Calculated properties

We ran GGA-PBEsol on CrCu<sub>3</sub> (space group I4/mmm) (keeping the CrAl<sub>3</sub> lattice) and found that its net magnetic moment is 0.0 μB per atom.

We ran r²SCAN on KRb5Cu2Br4 (space group C2/m, #12) (using the KRb5Au2Br4 cell parameters) (remark: doubtful) and found that its hole mass (harmonic mean over directions) is 2.018 m_e.

When niobium diboride (space group R-3m) (keeping the MoB<sub>2</sub> lattice) is calculated with r²SCAN, the mean distance to the nearest neighbour is 1.923 Å and the mean distance from the Nb site to its 10 nearest neighbours is 2.341 Å.

We ran GGA-PBEsol on CoAuAgIn (space group I-4m2) (1.5 GPa) and found that its density of states within about 0.4 eV of the Fermi level is 0.781 states/eV per atom and its largest spin moment on one atom is 1.198 μB.

When TaW<sub>2</sub>Ti<sub>4</sub>V<sub>2</sub> (space group C2/m) is calculated with r²SCAN, the calculated band gap is 0.0 eV.

When CoNi<sub>2</sub>Se<sub>4</sub> (space group C2/m) (biaxially strained by -0.5% in the (010) plane) is calculated with r²SCAN, the calculated band gap is 0.0 eV.

When Sn<sub>3</sub>C<sub>2</sub> (space group I-4m2) is calculated with SevenNet-0 (machine-learned potential), the formation energy is 1.0 eV per atom.

We ran PET-OMat-S (machine-learned potential) on Ta<sub>10</sub>Si<sub>6</sub>C (space group P-31m) and found that its bulk modulus is 210 GPa.